Computed values

Formula & Case & Theory & Remark & Mean number of bonds to the surface [per molecule] & Mean bond length from the molecule's Si to the surface's O [Å] \\
\hline
hydroxylated wurtzite ZnO(0001), with 5.6 bridging OH per nm² & ordered monolayer of the aminosilane C10H17NSi (O-H* + R-SiMe2(NMe2) → O-SiMe2R* + HNMe2, R = phenyl), 2.77 molecules per nm², 2 per cell & rev-vdW-DF2 & the polar slab has an unscreened field; includes a rearrangement of the surface & 1 & 1.66 \\